Zr on Si's site next to interstitial O in alpha-quartz SiO2 (space group P3221) (net spin 1 μB at charge -1 and 0 μB at charge -2, in a metastable form at charge -2) was studied in HISS (remark: such values missed their lab check), where its relaxation energy (charge -1, from the geometry of charge -2) equals 2.39 eV and its relaxation energy (charge -2, from the geometry of charge -1) equals 2.50 eV.